Simulation summary

compound, space group, system, functional, remark, substitution energy [eV]
hexagonal Ti3Se4, "P63/m, no. 176", "yttrium substitutional on titanium (Y_Ti), 1 in every 12 substituted", GGA-PBEsol, -, -0.3
orthorhombic AgCu2PS4, "Pmn21, no. 31", "selenium substitutional on sulfur (Se_S) (site 1 of 3), 1 in every 16 substituted", vdW-DF2, doubtful: it includes the strain energy of another functional's geometry, 0.6
tetragonal WRhPtNi, "I-4m2, no. 119", "zinc substitutional on platinum (Zn_Pt), 1 in every 8 substituted", GGA-PBEsol, -, 0.9
rhombohedral Sc8P3S4O, "R-3m, no. 166", "selenium substitutional on phosphorus (Se_P), 1 in every 6 substituted", HSE, -, 0.3
CdZn3S2Se2, P-4m2, "Te substituting for S, 1 in 8", PET-OMAD-S (machine-learned potential), -, 0.9
ilmenite CdSnO3, R-3, "Ru substituting for Sn, 1 in 8", GGA-PBEsol, -, 2.8
orthorhombic Hf6In5Sb, "Cmmm, no. 65", "thallium substitutional on indium (Tl_In) (site 2 of 3), 1 in every 15 substituted", GGA-PBEsol, -, 0.5
monoclinic Ba3In2Ge4, "C2/m, no. 12", "gallium substitutional on germanium (Ga_Ge) (next to 3 In), 1 in every 12 substituted", SevenNet-l3i5 (machine-learned potential), -, 0.1
4Hb-TaSe2, -, "antimony substitutional on selenium (Sb_Se) (site 2 of 2), 1 in every 32 substituted", r²SCAN+SOC, doubtful: it includes the strain energy of another functional's geometry, 2.2
rhombohedral Ag4Mn3Te8, "R-3m, no. 166", "chromium substitutional on manganese (Cr_Mn), 1 in every 6 substituted", PET-OMat-S (machine-learned potential), -, -0.1
trigonal TiSi2, "P3212, no. 153", "tin substitutional on silicon (Sn_Si), 1 in every 18 substituted", GGA-PBEsol, -, 1.3
orthorhombic Hf4C3O, "Cmmm, no. 65", "boron substitutional on carbon (B_C) (site 1 of 2), 1 in every 12 substituted", PET-OMat-S (machine-learned potential), -, 1.0
Zr2NiSi2, C2/m, "In substituting for Si (4-fold site), 1 in 12", MACE-MPA-0 (machine-learned potential), -, 2.3
tetragonal BaMnNiP2, "I-4m2, no. 119", "cadmium substitutional on manganese (Cd_Mn), 1 in every 5 substituted", SevenNet-l3i5 (machine-learned potential), -, 1.4
monoclinic NbTe4, "C2/c, no. 15", "cadmium substitutional on niobium (Cd_Nb), 1 in every 6 substituted", MS0, doubtful: it includes the strain energy of another functional's geometry, 2.4
trigonal GaAl5P6, "P31m, no. 157", "germanium substitutional on phosphorus (Ge_P) (site 2 of 3), 1 in every 18 substituted", MACE-MPA-0 (machine-learned potential), -, 1.8
HfTeH2, R3m, "As substituting for Te, 1 in 16", rMS-RPBEl, doubtful: it includes the strain energy of another functional's geometry, 0.7
brownmillerite Ca2Al2O5, -, "ruthenium substitutional on aluminum (Ru_Al) (4-fold site), 1 in every 8 substituted", r²SCAN, -, 7.6
tetragonal Sr2Cu, "I4/mcm, no. 140", "nickel substitutional on copper (Ni_Cu), 1 in every 8 substituted", LDA, -, 0.2
rhombohedral Y2Sc2GaN5, "R-3m, no. 166", "lead substitutional on scandium (Pb_Sc), 1 in every 6 substituted", r²SCAN, -, 7.0
rhombohedral Sc4Ru2GaSn, "R-3m, no. 166", "aluminum substitutional on gallium (Al_Ga), 1 in every 4 substituted", r²SCAN, -, 0.3
cubic BaIr2, "P4332, no. 212", "copper substitutional on iridium (Cu_Ir), 1 in every 16 substituted", r²SCAN, -, 1.3
monoclinic ZrTiSi2O8, "Cm, no. 8", "hafnium substitutional on titanium (Hf_Ti), 1 in every 4 substituted", optB88-vdW, doubtful: it includes the strain energy of another functional's geometry, -1.4
orthorhombic TaMo3Se8, "Imm2, no. 44", "niobium substitutional on molybdenum (Nb_Mo) (site 2 of 2), 1 in every 6 substituted", HSE06+D3(BJ), doubtful: it includes the strain energy of another functional's geometry, -0.6
orthorhombic BiGaO3, "Pcca, no. 54", "cadmium substitutional on bismuth (Cd_Bi), 1 in every 8 substituted", GGA-PBEsol, -, 1.9
tetragonal MgPt5Ga, "P4/mmm, no. 123", "indium substitutional on gallium (In_Ga), 1 in every 4 substituted", r²SCAN, -, 0.9
rhombohedral BaNiCu2, "R-3m, no. 166", "palladium substitutional on copper (Pd_Cu), 1 in every 16 substituted", r²SCAN+rVV10, doubtful: it includes the strain energy of another functional's geometry, -0.7
cubic Pt7Cu, "Fm-3m, no. 225", "palladium substitutional on copper (Pd_Cu), 1 in every 4 substituted", GGA-PBEsol, doubtful, 0.5
Pb3O4, P42/mbc, "Cd substituting for Pb (3-fold site), 1 in 12", MACE-MPA-0 (machine-learned potential), -, 0.9
orthorhombic RuWO5, "Pmma, no. 51", "phosphorus substitutional on oxygen (P_O) (next to 2 Ru), 1 in every 20 substituted", r²SCAN, -, 4.3
trigonal Ga3Al2BAs6, "P3m1, no. 156", "mercury substitutional on aluminum (Hg_Al) (site 1 of 2), 1 in every 6 substituted", LDA, doubtful: it includes the strain energy of another functional's geometry, 1.8
tetragonal TiNi2ZnAl4, "I4/mmm, no. 139", "niobium substitutional on titanium (Nb_Ti), 1 in every 4 substituted", HSE, -, -0.3